{"formula": "the reaction MoCl5(g) + 5/2 H2O(g) → Mo(s) + 5/4 O2(g) + 5 HCl(g)", "xc": "optB88-vdW//rev-vdW-DF2", "remark": "this method missed its lab check, putting depositions too far uphill", "electronic contribution to the reaction energy [eV]": 6.99, "reaction free energy at 200 °C with each gas at 1 bar [eV]": 4.89, "reaction free energy at 300 °C with each gas at 1 bar [eV]": 4.55, "reaction free energy at 400 °C with each gas at 1 bar [eV]": 4.21}